VS3 (P2_1/m, monoclinic), scheme: MBD-FI, parts: layers
functional: HSE06+MBD-FI (on r2SCAN+rVV10's structures)
HSE06 exfoliation energy per unit area with many-body dispersion (MBD-FI): 17.86 meV/Å²

GeSeS (P2_1/c, monoclinic), scheme: MBD-FI, parts: layers
functional: HSE06+MBD-FI (on r2SCAN+rVV10's structures)
HSE06 exfoliation energy per unit area with many-body dispersion (MBD-FI): 11.1 meV/Å²

Nb3Te4S2 (C2/m, monoclinic), scheme: MBD-FI, parts: layers
functional: HSE06+MBD-FI (on r2SCAN+rVV10's structures)
HSE06 exfoliation energy per unit area with many-body dispersion (MBD-FI): 26.48 meV/Å²

Ta3Te4Se2 (C2/m), scheme: MBD-FI, parts: layers
functional: HSE06+MBD-FI (on r2SCAN+rVV10's structures, with its gain from restacking)
HSE06 exfoliation energy per unit area with many-body dispersion (MBD-FI): 25.75 meV/Å²

PS (Pbcn), scheme: MBD-FI, parts: layers
functional: HSE06+MBD-FI (on r2SCAN+D4's structures, with its gain from restacking)
HSE06 exfoliation energy per unit area with many-body dispersion (MBD-FI): 14.1 meV/Å²

Bi2Sn3Te6 (R-3m, rhombohedral), scheme: MBD-FI, parts: layers
functional: HSE06+MBD-FI (on r2SCAN+rVV10's structures)
HSE06 exfoliation energy per unit area with many-body dispersion (MBD-FI): 14.2 meV/Å²

Ni3Si2O5(OH)4 (1:1 nickel phyllosilicate) (P31m, trigonal), scheme: MBD-FI, parts: layers
functional: HSE06+MBD-FI (on r2SCAN+U+rVV10's structures)
HSE06 exfoliation energy per unit area with many-body dispersion (MBD-FI): 35.0 meV/Å²

tetradymite (Bi2Te2S) (R-3m, rhombohedral), scheme: MBD-FI, parts: layers
functional: HSE06+MBD-FI (on r2SCAN+rVV10's structures)
HSE06 exfoliation energy per unit area with many-body dispersion (MBD-FI): 14.0 meV/Å²

ZrTaS4 (P2/m, monoclinic), scheme: MBD-FI, parts: layers
functional: HSE06+MBD-FI
HSE06 exfoliation energy per unit area with many-body dispersion (MBD-FI): 18.7 meV/Å²

SrBi2O4 (C2/m, monoclinic), scheme: MBD-FI, parts: layers
functional: HSE06+MBD-FI (on r2SCAN+rVV10's structures)
HSE06 exfoliation energy per unit area with many-body dispersion (MBD-FI): 14.7 meV/Å²

Ga4Se3S (P-6m2), scheme: MBD-FI, parts: layers
functional: HSE06+MBD-FI (on r2SCAN+D3's structures)
HSE06 exfoliation energy per unit area with many-body dispersion (MBD-FI): 12.4 meV/Å²

1T-PtSe2 (P-3m1), scheme: MBD-FI, parts: layers
functional: HSE06+MBD-FI
HSE06 exfoliation energy per unit area with many-body dispersion (MBD-FI): 15.2 meV/Å²